Calculated properties

With PBEsol, we obtain for CoPt2Ni in #47 a lattice parameter a of 2.667 Å, a b lattice parameter of 3.616 Å, a lattice parameter c of 5.338 Å, a mass density of 16.38 g/cm3, a mean nearest-neighbor separation of 2.612 Å and a minimum nearest-neighbour distance of 2.612 Å.